Simulation summary

Crystal  Symmetry  Case  Functional  Electron drift mobility in the photodiode [cm²/Vs]  μ_p in the photodiode [cm²/Vs]
CdSnSe3  C2221  wavelength: 470, thickness: 400, diameter: 20, bias: 0.8, gap: HSE06, bands: semilocal  AMSET (on r2SCAN's bands)  153.7  11.1